At the HSE06 level, CdHg4S2Se3 (#8) shows a theoretical band gap of 0.30 eV. According to PET-OMat-S (machine-learned potential), LaVNiP2 (I-4m2) has a bulk modulus of 98 GPa. According to rSCAN, Si substituting for N in H6PNO4 (I-42d) (1 in 4) has a net spin moment of the cell of 1 μB and a largest spin moment on one atom of 0.159 μB. At the r2SCAN+rVV10 level, SnSi3 (#1) (remark: doubtful: it includes the strain energy of another functional's geometry) shows an energy of mixing from Si and Sn in the P43212 structure of 94.77 meV/atom.